arsenic(II) sulfide (space group Fm-3m, no. 225) | HSE06+D3(BJ) (remark: doubtful: it includes the strain energy of another functional's geometry) | formation energy from the elements: 0.24 eV per atom [observed: AsS (α, realgar, P21/c): formation enthalpy -31.8 kJ/mol (298.15 K)]